DFT results

## B1 niobium monocarbide, substitutional Mg impurity at the Nb site (Mg_Nb), 1 in 16
r2SCAN+SOC results
remark: doubtful
energy of substitution: 1.93 eV

## Zn5Be5S8Te2 (Cm), substitutional Au impurity at the Zn site (Au_Zn) (site 3 of 5), 1 in 10
PET-OMat-S (machine-learned potential) results
energy of substitution: 1.92 eV